Calculated properties

tetragonal Fr5HF4 (space group #87), Va_{F}^{0}, 30 atoms per supercell; r2SCAN meta-GGA; net μ_spin per cell 1 μ_B; largest local magnetic moment (spin contribution) 0.023 μ_B